DFT results

## CoNb$_{2}$ (I4/mcm, #140)
r2SCAN meta-GGA results
formation energy: -0.09 eV per atom